Relaxed structures from a DFT study of the gas-phase oxidative addition Pt(CH3)2(CO) + HI → PtH(CH3)2I(CO)

They can include metastable forms and fragments. Learned potentials proposed many of the starting structures.

A free molecule (3 C, 7 H, 1 I, 1 O and 1 Pt atoms, singlet), relaxed in ωB97X-D3(BJ):
13
pbc="F F F"
Pt 0.253 0.45 0.421
C 1.42 -0.513 -0.966
H 0.906 -0.673 -1.925
H 1.706 -1.491 -0.547
H 2.34 0.062 -1.138
C -1.376 -0.604 -0.301
H -1.272 -0.881 -1.357
H -1.338 -1.512 0.322
H -2.332 -0.087 -0.15
C -0.825 1.451 1.802
O -1.407 2.041 2.569
H -0.385 1.164 -0.772
I 2.309 0.592 2.043

The reactants' complex (3 C, 7 H, 1 I, 1 O and 1 Pt atoms, singlet), relaxed in ωB97X-D3(BJ):
13
pbc="F F F"
Pt -0.314 -0.316 0.464
C 0.299 1.643 0.571
H 1.391 1.677 0.439
H 0.042 2.133 1.521
H -0.171 2.202 -0.253
C 0.534 -0.301 -1.435
H -0.228 -0.548 -2.197
H 0.979 0.663 -1.72
H 1.333 -1.063 -1.504
C -1.051 -0.178 2.225
O -1.468 -0.03 3.275
I -0.982 -2.868 0.048
H -0.363 -3.015 -1.433
